Computed values

wurtzite GaN [P63mc], Mg on Ga's site next to Mn on Ga's site, charge 0, spin 3/2, about Cs symmetry, nucleus: Ga with 4 N at 1.90 to 2.01 Å, 3.23 Å from the atom with the most spin, mean of 2 alike; r2SCAN on HSE06 geometries (remark: the isotropic part lacks core polarization; in a test radical the isotropic part was over 25% off the all-electron value); isotropic hyperfine parameter a(⁶⁹Ga): 30.1 MHz; dipolar hyperfine coupling T(⁶⁹Ga) (A∥ = A_iso + 2T): 1.68 MHz